CaB2O4(001) deposited on tetragonal BaTiO3(210) by r2SCAN+rVV10 with HSE06 band edges => valence offset (film less substrate) -0.909 eV, conduction offset (film less substrate) 3.03 eV
InAlP (62.5% In)/InAlAs (87.5% In) heterojunction on InP(110) by HSE06 with spin–orbit coupling => electron barrier from the first layer into the second -0.535 eV, hole barrier from the first layer into the second -0.612 eV, computed first layer's gap 1.77 eV, computed second layer's gap 0.625 eV
R32 Ni3S2(10-11) on I41/a BaWO4(001) by r2SCAN+rVV10 => shortest distance across 2.06 Å, interface dipole 0.810 eV
Ti8C5(0001)/Bi2Se3(0001) interface by r2SCAN+rVV10 => shortest distance across 2.49 Å, interface dipole -0.206 eV